First-principles data

crystal & system & functional & remark & reaction energy (each species adsorbed separately) [eV] \\
\hline
the reaction HCOOH* → COOH* + H* on Ir(111) precovered with 3.9 CO per nm² & 1.03 nm² cell & optB88-vdW//rev-vdW-DF2 & not checked against measurements & -0.39 \\